DFT results

Formula, Symmetry, System, experiment, Functional, Remark, Work function [eV]
MnFeO2, I4_1/amd, "(001) slab, 6.7 Å film", -, GGA-PBE, -, 3.3
HfSnO4, Cmmm, "(100) slab, 3.4 Å film", -, GGA-PBE, -, 6.2
Mo3CrN4, P-3m1, "(10-10) slab, 7.3 Å film", -, r²SCAN, doubtful, 4.7
MnSbSe3, -, two-dimensional structure, -, GGA-PBE, not the ground state, 4.7
Zr3RhCu2, Cmmm, "(100) slab, 6.8 Å film", -, GGA-PBEsol, -, 3.9
Te, Pm-3m, "(111) surface, 10.9 Å film", Te (P3121): work function 4.7 eV (contact potential), GGA-PBEsol, doubtful, 5.3
TaNbMo3, R3m, "(11-20) slab, 6.8 Å film", -, revPBE, -, 4.2
MgAl, -, "film with its surfaces parallel to the (11-20) planes, about 9 Å thick ({110} on the underlying cubic axes), with In for the outermost Mg", -, GGA-PBE, -, 4.0
Ir3Pt, Pmmn, "(001) surface, 10.9 Å film", -, GGA-PBEsol, -, 5.0
ZnSnAsSb, R3m, "(11-20) slab, 6.4 Å film", -, PW91, -, 4.8
TaNb3AsP3, Cm, "(010) surface, 5.0 Å film", -, r²SCAN, -, 4.7
W3MoSi8, Immm, "(010) surface, 11.8 Å film", -, r²SCAN, -, 4.6
TiTaSi2, P-6m2, "(11-20) surface, 5.8 Å film", -, GGA-PBE, -, 3.0
RhAuPb4, I422, "(100) surface, 10.4 Å film", -, GGA-PBEsol, -, 3.9
ordered Hf0.5Zr0.5C, Pmmn, "(010) slab, 9.3 Å film", -, GGA-PBE, -, 4.0
TiTaO4, I-4m2, "(100) slab, 3.9 Å film", -, GGA-PBE, -, 3.9